Simulation summary

r2SCAN shifted to the HSE06 gap gives monoclinic Mn2Na2Se3 (space group C2/c) a refractive index at long wavelengths of 2.23, an electronic permittivity of 4.95, a refractive index at 589 nm of 2.37, a birefringence at long wavelengths of 0.055, a birefringence at 589 nm of 0.073 and a Abbe number of 10.
r2SCAN shifted to the HSE06 gap gives orthorhombic Na2PH (space group Cmcm) a refractive index at long wavelengths of 2.06, an electronic permittivity of 4.26, a refractive index at 589 nm of 2.31, a birefringence at long wavelengths of 0.195, a birefringence at 589 nm of 0.418 and an onset of direct absorption at 1 per μm of 2.22 eV.
r2SCAN+U shifted to the HSE06 gap predicts that triclinic FeTi3Sn2P6O24 (space group P1) has a refractive index at long wavelengths of 1.91, an electronic permittivity of 3.64, a refractive index at 589 nm of 1.95, a birefringence at long wavelengths of 0.045, a birefringence at 589 nm of 0.018 and an onset of direct absorption at 1 per μm of 1.65 eV.
r2SCAN shifted to the HSE06 gap gives NH6AsO4 (space group I-42d) a refractive index at long wavelengths of 1.57, an electronic permittivity of 2.46, a refractive index at 589 nm of 1.58, a birefringence at long wavelengths of 0.071, a birefringence at 589 nm of 0.074 and a Abbe number of 62. In the lab, it shows a refractive index of 1.5754 (at 300 nm, along c).
r2SCAN shifted to the HSE06 gap gives LuCuO3 (space group Pnma) a refractive index at long wavelengths of 2.77, an electronic permittivity of 7.65, a refractive index at 589 nm of 3.78, a birefringence at long wavelengths of 0.211, a birefringence at 589 nm of 0.792 and an onset of direct absorption at 1 per μm of 1.89 eV.
r2SCAN shifted to the HSE06 gap predicts that monoclinic Nd2(HPO3)3·H2O (space group P21/c) has a refractive index at long wavelengths of 1.67, an electronic permittivity of 2.79, a refractive index at 589 nm of 1.69, a birefringence at long wavelengths of 0.040, a birefringence at 589 nm of 0.042 and a Abbe number of 64.
r2SCAN+rVV10 shifted to the HSE06 gap gives cubic TaKBr6 (space group F-43m) a refractive index at long wavelengths of 2.05, an electronic permittivity of 4.21, a refractive index at 589 nm of 2.23, an onset of direct absorption at 1 per μm of 2.83 eV, a computed onset above band gap of 0.12 eV and an onset of direct absorption at 10 per μm of 3.22 eV.
r2SCAN+U+rVV10 shifted to the HSE06 gap predicts that monoclinic TiCeNa2Cl8 (space group P2/m) has a refractive index at long wavelengths of 1.70, an electronic permittivity of 2.89, a refractive index at 589 nm of 1.73, a birefringence at long wavelengths of 0.092, a birefringence at 589 nm of 0.101 and a Abbe number of 39.
r2SCAN+U shifted to the HSE06 gap predicts that monoclinic TaMnSr2O6 (space group C2/m) has a refractive index at long wavelengths of 2.13, an electronic permittivity of 4.55, a refractive index at 589 nm of 2.25, a birefringence at long wavelengths of 0.040, a birefringence at 589 nm of 0.090 and an onset of direct absorption at 1 per μm of 2.60 eV.
r2SCAN+rVV10 shifted to the HSE06 gap predicts that low-temperature GeS2 (space group Fdd2) has a refractive index at long wavelengths of 2.26, an electronic permittivity of 5.10, a refractive index at 589 nm of 2.36, a birefringence at long wavelengths of 0.052, a birefringence at 589 nm of 0.065 and a Abbe number of 17. When it is measured, the refractive index is 2.25 (orthorhombic, single crystal, least principal value, yellow light).
r2SCAN+rVV10 shifted to the HSE06 gap predicts that C28H26N4O6 (space group P-1) has a refractive index at long wavelengths of 1.82, an electronic permittivity of 3.30, a refractive index at 589 nm of 1.90, a birefringence at long wavelengths of 0.645, a birefringence at 589 nm of 0.789 and an onset of direct absorption at 1 per μm of 3.74 eV.
r2SCAN+rVV10 shifted to the HSE06 gap predicts that triclinic Bi2BaF12 (space group P-1) has a refractive index at long wavelengths of 1.62, an electronic permittivity of 2.62, a refractive index at 589 nm of 1.64, a birefringence at long wavelengths of 0.028, a birefringence at 589 nm of 0.030 and a Abbe number of 38.